First-principles data

At the PBE level, InScN2 (space group P3m1) shows a lowest optical phonon at the zone centre (negative if imaginary) of 120.1 cm⁻¹, a mean electronic relative permittivity of 6.964 and a long-wavelength refractive index (mean over directions) of 2.639.

At the PBE+D3 level, PbAg2AsI (space group P3m1, #156) shows a lowest optical phonon at the zone centre (negative if imaginary) of 19.99 cm⁻¹.

At the MACE-MPA-0 (machine-learned potential) level, RuCo2IrSi4 (space group Pm, #6) shows a lowest optical phonon at the zone centre (negative if imaginary) of 104.7 cm⁻¹.

At the PBE level, Al2SeS (space group Pmn21) shows a lowest optical phonon at the zone centre (negative if imaginary) of 62.50 cm⁻¹ and a mean electronic relative permittivity of 6.218.

At the PBE level, In4SbP3 (space group P-43m) shows a lowest optical phonon at the zone centre (negative if imaginary) of 53.32 cm⁻¹.

According to PBEsol, ordered CdSe0.75Te0.25 (space group P3m1, #156) (+3% strain along the [0001] axis, no transverse cell relaxation) has a lowest optical phonon at the zone centre (negative if imaginary) of 26.31 cm⁻¹.

At the MACE-MPA-0 (machine-learned potential) level, GaAgSeTe (space group P4mm, #99) shows a lowest optical phonon at the zone centre (negative if imaginary) of -54.73 cm⁻¹.

According to PBE, NaAs (space group P4/mmm, #123) has a lowest optical phonon at the zone centre (negative if imaginary) of 125.8 cm⁻¹.

According to PBEsol, HfGeO4 (space group Cmmm, #65) has a lowest optical phonon at the zone centre (negative if imaginary) of 132.0 cm⁻¹, a mean electronic relative permittivity of 4.688 and a long-wavelength refractive index (mean over directions) of 2.165.

At the PET-MAD-S 1.6 (machine-learned potential) level, Al4YN5 (space group R-3m, #166) shows a lowest optical phonon at the zone centre (negative if imaginary) of 121.4 cm⁻¹.

At the MACE-MPA-0 (machine-learned potential) level, tetragonal TiBaO3 (space group P4mm, #99) (uniaxial [001] strain of -0.5%) shows a lowest optical phonon at the zone centre (negative if imaginary) of -158.2 cm⁻¹.

At the PET-OMAD-S (machine-learned potential) level, CoPtSe2 (space group R-3m, #166) shows a lowest optical phonon at the zone centre (negative if imaginary) of 60.08 cm⁻¹.

At the PBE level, RuNi2Si6 (space group P-3m1) shows a lowest optical phonon at the zone centre (negative if imaginary) of 73.62 cm⁻¹.

According to PET-OMAD-S (machine-learned potential), Ag3Cu3Sn2 (space group Pm) has a lowest optical phonon at the zone centre (negative if imaginary) of 63.86 cm⁻¹.

According to PBEsol, BaSbCl (space group Cc) (+1.5% uniaxial strain along [010]) has a lowest optical phonon at the zone centre (negative if imaginary) of 29.72 cm⁻¹.

At the PBEsol level, TiSiO4 (space group Cmmm, #65) (+1.5% (001) biaxial strain, out-of-plane dimension fixed) shows a lowest optical phonon at the zone centre (negative if imaginary) of -55.72 cm⁻¹.